Calculated properties

a-InGaZnO4 at a low density of 4.75 g/cm³, O atom (bonded to 1 In and 2 Ga at 1.84 to 2.09 Å), non-defective cell, melt-quench realization 7 by r²SCAN with semicore states (remark: such values missed their lab check; a learned potential made the glass) → nuclear quadrupole coupling constant C_Q of ¹⁷O 4.35 MHz